{"compound": "InP(001)/RhSi interface", "method": "r2SCAN with HSE06 band edges", "remark": "this method failed a lab check: a barrier's change between two contacts on one III–V crystal; this method failed a lab check: a barrier's change between two nitrides or other such compounds on Si or Ge", "electron barrier [eV]": 0.356, "hole barrier [eV]": 0.980}
{"compound": "Fm-3m Ag(111) on P-3m1 BaMg2P2(10-11), fit 4", "method": "r2SCAN+rVV10 with HSE06 band edges", "remark": "this method failed a lab check: a barrier's change between two metals on one substrate", "electron barrier [eV]": 0.515, "hole barrier [eV]": 1.24}